Calculated properties

| crystal | functional | electron effective mass [m_e] |
|---|---|---|
| chalcopyrite SnMgSb2 | DFT (LDA) | 0.04 |